| crystal | system | method | remark | Mg 2p3/2 core-level binding energy (CLBE, from the surface's pre-adsorption vacuum level, aligned to one measured peak) [eV] |
|---|---|---|---|---|
| pristine MgO (100) facet | surface Mg atom (bonded to 5 O, and to F of the adsorbate; 0.2 Å above the adsorbate-free surface's top heavy atom) beside reacted HF (split into F (on Mg) and H (on O)), adsorbate coverage of 0.71 per nm² | PBEsol ΔSCF on r²SCAN+rVV10 geometries | its lab check passed, but had no case like this; its calibration, in a metal, may not carry over; other products may be lower | 53.62 |